Computed values

Calculations on the Lu-Zn-Ni compound Lu2ZnNi2 (Immm, no. 71) with optPBE-vdW yield an electronic DOS in a window of about ±0.2 eV centered on the Fermi energy of 0.634 states/eV per atom. With LDA, we obtain for yttrium bismuth sulfide (Y4BiS3) (I4/mmm, no. 139) an electronic DOS in a window of about ±0.2 eV centered on the Fermi energy of 0.399 states/eV per atom. Calculations on the Ta-Sn compound Ta2Sn (P6_3/mmc, no. 194) with LAK yield an electronic DOS in a window of about ±0.2 eV centered on the Fermi energy of 0.715 states/eV per atom. Calculations on the Sr-Pt-Au-Ga compound Sr2Pt3AuGa4 (P-4m2, no. 115) with LAK yield an electronic DOS in a window of about ±0.2 eV centered on the Fermi energy of 0.458 states/eV per atom. With HSEsol, we obtain for the Au-Cu-Al compound AuCu2Al3 (P4/mmm, no. 123) an electronic DOS in a window of about ±0.2 eV centered on the Fermi energy of 0.146 states/eV per atom. Calculations on Hf2Mn2N (Cmmm) (on the lattice of Hf2Ti2N) with optB86b-vdW yield an electronic DOS in a window of about ±0.2 eV centered on the Fermi energy of 0.909 states/eV per atom, a spin polarisation in the vicinity of the Fermi level of -14.90 % and a largest local spin magnetic moment μ_spin of 2.918 Bohr magnetons. Calculations on iron iridium gallium germanide (Fe4Ir2GaGe) (P-4m2, no. 115) with r²SCAN yield an electronic DOS in a window of about ±0.2 eV centered on the Fermi energy of 0.570 states/eV per atom, a spin polarisation in the vicinity of the Fermi level of -31.84 %, a G_VRH of 57.56 GPa, a Young's modulus (Voigt–Reuss–Hill average) of 157.8 GPa, a C11 of 329.6 GPa and a C12 of 88.13 GPa. With OFR2, we obtain for the Ir-Ni compound IrNi7 (Fm-3m, no. 225) an electronic DOS in a window of about ±0.2 eV centered on the Fermi energy of 1.580 states/eV per atom, a spin polarisation in the vicinity of the Fermi level of -50.71 % and a largest local spin magnetic moment μ_spin of 0.828 Bohr magnetons. Calculations on the Mn-Fe-Co compound Mn2FeCo (Amm2, no. 38) ((001) plane strained biaxially by +1%) with BEEF-vdW yield an electronic DOS in a window of about ±0.2 eV centered on the Fermi energy of 1.355 states/eV per atom. With v2-sregTM, we obtain for Pd3SeS5 (R3, no. 146) ((0001) plane strained biaxially by -1%) an electronic DOS in a window of about ±0.2 eV centered on the Fermi energy of 0.284 states/eV per atom. Calculations on ZrSeTe (C2/m, no. 12) with SOGGA yield an electronic DOS in a window of about ±0.2 eV centered on the Fermi energy of 0.163 states/eV per atom. Calculations on iron aluminum silicide (Fe6AlSi) (P4/mmm, no. 123) with PBEsol+SOC yield an electronic DOS in a window of about ±0.2 eV centered on the Fermi energy of 0.545 states/eV per atom, a largest local spin magnetic moment μ_spin of 2.318 Bohr magnetons and a maximum absolute site-resolved orbital moment m_orb of 0.062 Bohr magnetons.